Computed values

compound; space group; case; theory; remark; result
Zn2SnO4; P4122; Pd on Zn's site, on the 4a site with 6 O neighbours at a mean 2.13 Å; hybrid DFT (HSE06); -; "distance from the Pd atom to its nearest neighbour, O (charge +2) 1.99 Å; displacement of the Pd atom from the lattice site (charge +2) 0.12 Å; distance from the Pd atom to its nearest neighbour, O (charge +1) 2.03 Å; displacement of the Pd atom from the lattice site (charge +1) 0.11 Å; distance from the Pd atom to its nearest neighbour, O (charge 0) 2.06 Å; displacement of the Pd atom from the lattice site (charge 0) 0.12 Å"
zirconium silicate; I4₁/amd, #141; palladium substitutional on zirconium; DFT (r2SCAN); -; "distance from the Pd atom to its nearest neighbour, O (charge 0) 1.97 Å; displacement of the Pd atom from the lattice site (charge 0) 0.45 Å; distance from the Pd atom to its nearest neighbour, O (charge -1) 2.02 Å; displacement of the Pd atom from the lattice site (charge -1) 0.36 Å; distance from the Pd atom to its nearest neighbour, O (charge -2) 2.17 Å; displacement of the Pd atom from the lattice site (charge -2) 0.30 Å"
rhombohedral lanthanum aluminate; R3̄c, #167; palladium substitutional on lanthanum; DFT (r2SCAN); -; "distance from the Pd atom to its nearest neighbour, O (charge -2) 2.34 Å; displacement of the Pd atom from the lattice site (charge -2) 0.37 Å; distance from the Pd atom to its nearest neighbour, O (charge -3) 2.65 Å; displacement of the Pd atom from the lattice site (charge -3) 0.05 Å"
Aurivillius-phase SrBi2Ta2O9; Cmc21; interstitial Pd; DFT (r2SCAN); -; "distance from the Pd atom to its nearest neighbour, O (charge +4) 2.00 Å; distance from the Pd atom to its nearest neighbour, O (charge +3) 2.01 Å; distance from the Pd atom to its nearest neighbour, O (charge +2) 2.02 Å; distance from the Pd atom to its nearest neighbour, O (charge +1) 2.15 Å; distance from the Pd atom to its nearest neighbour, O (charge 0) 2.02 Å"
LiNbO3-type lithium tantalate; -; palladium substitutional on tantalum; DFT (r2SCAN); -; "distance from the Pd atom to its nearest neighbour, O (charge -4) 2.16 Å; displacement of the Pd atom from the lattice site (charge -4) 0.10 Å; distance from the Pd atom to its nearest neighbour, O (charge -5) 2.19 Å; displacement of the Pd atom from the lattice site (charge -5) 0.07 Å"
YAG (YAG); Ia3̄d, #230; palladium substitutional on yttrium; DD-RSH-CAM; this charge state isn't settled; "distance from the Pd atom to its nearest neighbour, O (charge +3) 1.90 Å; displacement of the Pd atom from the lattice site (charge +3) 0.57 Å"
α-tellurium dioxide; P4₁2₁2, #92; palladium in an interstitial position; hybrid DFT (HSE06); -; "distance from the Pd atom to its nearest neighbour, O (charge +4) 1.92 Å; distance from the Pd atom to its nearest neighbour, O (charge +2) 1.96 Å; distance from the Pd atom to its nearest neighbour, O (charge +1) 2.07 Å; distance from the Pd atom to its nearest neighbour, O (charge 0) 2.00 Å"